First-principles data

Ca₂La₄Hf₂ON (I4/mmm) by HSE -> volume 26 Å³ per atom